{"formula": "K2AlH5", "sg": "P4/mmm", "xc": "r2SCANh", "computed lowest direct bandgap [eV]": 3.755}
{"formula": "GeSi2", "sg": "P-3m1", "case": "biaxially strained by +1.5% in the (0001) plane", "xc": "GW (G₀W₀@LDA)", "computed lowest direct bandgap [eV]": 1.182}
{"formula": "Mg2SeTe", "sg": "R3m", "xc": "GW (G₀W₀@HSE06)", "computed lowest direct bandgap [eV]": 3.458}
{"formula": "RbHgScF6", "sg": "P312", "xc": "SOGGA11-X", "computed lowest direct bandgap [eV]": 7.728}
{"formula": "LiSc2TaO6", "sg": "R3", "xc": "GW (G₀W₀@PBEsol)", "computed lowest direct bandgap [eV]": 6.392}
{"formula": "SnSi3", "sg": "P3m1", "case": "uniaxial strain ε = -1% along [0001]", "xc": "evGW@r2SCAN", "remark": "doubtful", "computed lowest direct bandgap [eV]": 0.786}
{"formula": "BaLu2O4", "sg": "Fd-3m", "xc": "HSE06 hybrid DFT", "computed lowest direct bandgap [eV]": 4.926, "orientationally averaged effective hole mass (harmonic average) [m₀]": 1.261, "GH [GPa]": 37.64, "E_VRH [GPa]": 102.1, "C11 [GPa]": 148.1, "C12 [GPa]": 103.1}
{"formula": "SnGeSi6", "sg": "Cm", "xc": "r2SCAN+SOC", "computed lowest direct bandgap [eV]": 0.766}
{"formula": "Hg2Mg4SeTe5", "sg": "P3m1", "case": "+1.6% [11-20] uniaxial strain, lateral dimensions fixed", "xc": "HSE06 hybrid DFT", "computed lowest direct bandgap [eV]": 0.659}
{"formula": "ZnTiO3", "sg": "P-1", "case": "biaxially strained by -1% in the (001) plane", "xc": "HSE06 hybrid DFT", "computed lowest direct bandgap [eV]": 5.015, "experiment": "unstrained ZnTiO3 (R-3): band gap 3.1 eV"}
{"formula": "ZnIn2O4", "sg": "Cmcm", "xc": "HISS", "computed lowest direct bandgap [eV]": 3.636}
{"formula": "CaBiO3", "sg": "R3", "case": "at a pressure of 10 GPa", "xc": "HSE06 hybrid DFT", "computed lowest direct bandgap [eV]": 3.611}